DFT results

Q: What does GGA-PBEsol give for Bi2MgSnO6 in P4/mmm?
A: The formation energy per atom is -1.50 eV atom⁻¹.

Experimentally, CdSe (P63mc) has a band gap of 1.74 eV (hexagonal).
Q: What does HSE give for cadmoselite (CdSe)?
A: The computed VBM–CBM gap is 1.66 eV.

Q: What does GGA-PBE give for Li2TaNbO6 (lithium tantalum niobium oxide) in R3 (+1.5% shear deformation between [11-20] and [0001])?
A: The me* is 1.20 m₀.

Task: estimate the PBE+D3(BJ) result for TaSbSe5 in Pm (at p = 2 GPa).
Answer: d_max from Sb to its first coordination shell 2.668 Å and volume change -17.58 %

Task: estimate the revPBE+D3(BJ) result for CuAu-I ordered InGaAs2 in P-4m2 (remark: without LO-TO splitting).
Answer: highest Γ-point phonon frequency 245 cm-1

Q: What does PET-OMat-S+D3(BJ) (machine-learned potential) give for In3Ga4AlTe8 (indium gallium aluminum telluride) in P3m1 (remark: without LO-TO splitting)?
A: The highest Γ-point phonon frequency is 371 cm-1.

Task: estimate the r²SCAN result for YGaN2 (yttrium gallium nitride) in R-3m.
Answer: me* 0.44 m₀

Q: What does WC give for Fe4CoPtNi2 intermetallic in P4/mmm?
A: The computed VBM–CBM gap is 0.00 eV.

Q: What does r2SCAN+D3(BJ) give for Ga2AlSbAs2 in P3m1?
A: The computed VBM–CBM gap is 0.15 eV.

Task: estimate the GGA-PBEsol result for SnZr2O6 (tin zirconium oxide) in C2 (remark: doubtful).
Answer: orientationally averaged effective hole mass (harmonic average) 4.902 m₀

Task: estimate the DFT-LDA result for C54 TiSi2 in Fddd (+2.4% uniaxial strain along [010]) (remark: doubtful: the average over energy may be far from the value at the Fermi level itself, and can even change the other way).
Answer: average DOS within approximately ±0.2 eV of the Fermi level 0.386 states/eV per atom

Q: What does GGA-PBEsol give for Cs2InScBr6 (cesium indium scandium bromide) in Fm-3m?
A: The bulk modulus B0 is 18 GPa.

Q: What does GGA-PBE give for TiNi intermetallic in P-6m2 (fixed TiCu cell)?
A: The average nearest-neighbor distance ⟨dNN⟩ is 2.706 Å and the mean bond length between the Ni site and its 12 nearest neighbours is 2.734 Å.

Q: What does GGA-PBEsol give for K2GeF6 in P-3m1 (+1.5% uniaxial strain along [0001])?
A: The energy relative to the unstrained structure is 0.074 meV/atom and the uniaxial tensile stress (negative in compression) is 0.587 GPa.

Q: What does DFT-LDA give for SnS2 (tin sulfide) in I-42d?
A: The mean atomic volume is 25.0 Å³ per atom.

Q: What does PBE+U give for CaB2VO6 in P-1?
A: The largest on-site spin moment is 1.020 Bohr magnetons.